Simulation summary

a single Ru adatom on Mo(110) with Cu in a quarter of its top layer by r2SCAN+rVV10 (remark: the added element's arrangement is assumed) → distance to the closest Mo atom at the transition state for the easiest surface hop 2.21 angstrom, vertical distance above the clean surface's outermost atom at the saddle of the minimum-barrier hop 1.73 angstrom, Bader charge in the transition state (TS) of the easiest hop -0.44 e, absolute Hirshfeld spin moment of the adatom at the saddle point of the easiest hop 0.24 μ_B